Calculated properties

Ag1 Ca1 Ge2, slab cut parallel to the (010) plane, approximately 8 Å thick, indexed in the ordered unit cell, with Cu on the outermost Ag sites / PBEsol / work function Φ: 3.98 eV
Y2H2ClI3 in P3m1, Se substituting for Cl, 1 in 4 / LDA (remark: doubtful: it includes the strain energy of another functional's geometry) / ΔE_sub: 2.92 eV
ordered Hg0.25Zn0.75Se in P3m1, substitutional Ga impurity at the Hg site, 1 in every 4 substituted / r2SCAN+D4 / ΔE_sub: -0.01 eV
Ca4 Sr3 in I4/mmm / PBEsol / near-Fermi-level density of states (DOS, window half-width ≈ 0.2 eV): 1.331 states/eV per atom / c11: 15.36 GPa / c12: 15.37 GPa / c13: 13.12 GPa / c33: 18.54 GPa / c44: 16.16 GPa
Cr3 Cu2 S8 Ta1 in P2/m, substitutional Cd impurity at the Cu site, 1 in every 4 substituted / r2SCAN+rVV10 (remark: not the ground state) / ΔE_sub: -0.15 eV
Fe1 Ge1 Ru1 Ti1 in F-43m, (110)-oriented surface, 6.2 Å thick layer / LDA / net spin moment: 0.21 μ_B/atom
S6 Ta1 W2 in Cm, substitutional N impurity at the S site (site 1 of 6), 1 in every 30 substituted / r2SCAN+D3(BJ) / unit cell dimension a: 12.33 angstrom / b lattice parameter: 3.218 angstrom / c-axis length: 9.619 angstrom / ⟨dNN⟩ (dopant site, 3-fold coordination): 1.996 angstrom / volume change per atom: -0.253 %
Co1 Pd6 Zn1 in P4/mmm, neutral H interstitial, 32-atom host supercell / r2SCAN+rVV10 / near-Fermi-level density of states (DOS, window half-width ≈ 0.4 eV): 0.832 states/eV per atom / spin polarization around the Fermi energy: -22.17 % / net μ_spin per cell: 12.81 μB / highest spin magnetic moment among all atomic sites: 2.305 μB
Au4 Sc5 Zr1 in P4/mmm, (101)-oriented surface, 9.8 Å thick layer / r2SCAN+D3(BJ) / E_surf: 1.86 J m-2
S2 Se2 Ta1 W1 in Cm / optB88-vdW / near-Fermi-level density of states (DOS, window half-width ≈ 0.2 eV): 0.465 states/eV per atom
K2NaFeO3 in Cmme, N substituting for O (next to 1 Fe), 1 in 12 / HSE06 / unit cell dimension a: 6.222 angstrom / b lattice parameter: 10.99 angstrom / c-axis length: 6.713 angstrom / average distance from the impurity site to its closest neighbour: 1.731 angstrom / volume change per atom: 0.294 %
Cs3MoO3F3 in R3, W substituting for Mo, 1 in 4 / TM / calculated maximum bandgap in the neighbourhood of the Fermi energy: 4.097 eV / calculated energy separation between the highest filled and lowest empty states: 4.097 eV
C1 N6 Ti7 in C2/m, neutral vacancy on the N sublattice (site 2 of 3), vs. pure elements, 42 atoms/cell / HSE06 (remark: doubtful: it includes the strain energy of another functional's geometry) / E_f: 2.57 eV
Ba1 In2 Pt1 Rh1 in P4/nmm / HSE06 (remark: doubtful: it includes the strain energy of another functional's geometry) / formation enthalpy: -0.70 eV per atom
Ge1 Mg1 Mn1, slab cut parallel to the (100) plane, roughly 8 Å in thickness, outermost Mg sites occupied by Ga / PBEsol / net spin moment: 0.82 μ_B/atom
CoPd2Ni5 in R3m / PBEsol / near-Fermi-level density of states (DOS, window half-width ≈ 0.4 eV): 1.400 states/eV per atom / spin polarization around the Fermi energy: -63.69 % / highest spin magnetic moment among all atomic sites: 1.827 μB
C4 Hf1 Ta4 V1 in R-3m / r2SCAN / near-Fermi-level density of states (DOS, window half-width ≈ 0.4 eV): 0.318 states/eV per atom
Ga1 In1 S3 in P6_1 / HSE06 / formation enthalpy: -0.76 eV per atom
MgRu2Ge2 in I4/mmm, Ag substituting for Ru, 1 in 10 / r2SCAN / ΔE_sub: 1.08 eV
In2 Pd2 Sc1 in P-3m1, (10-10)-oriented surface, 11.8 Å thick layer / BEEF-vdW / work function Φ: 4.59 eV
Ba1 Ca1 Cd1 Sb2 in Cmc2_1, (100)-oriented surface, 4.7 Å thick layer / HSE06 / E_surf: 0.67 J m-2
Au1 Hg3 Pt4 Zr1 in Fmm2 / MACE-MPA-0 (machine-learned potential) (remark: doubtful: it relaxed to a cell whose proportions differ from the given one's by over 8%) / bulk modulus B: 146 GPa
MgPb2SSe2 in Imm2, (010) surface, 5.9 Å film / LDA / valence band maximum below the vacuum level: 4.68 eV
β-SeO2 in Pmc2_1, substitutional Fe impurity at the Se site (site 2 of 2), 1 in every 8 substituted / rVV10 / net μ_spin per cell: 4 μB / highest spin magnetic moment among all atomic sites: 2.727 μB